First-principles data

K2PdHg2Cl8 [C2/m], +3% biaxial strain in the (100) plane, other dimensions held by DFT-r2SCAN => calculated smallest direct gap 2.022 eV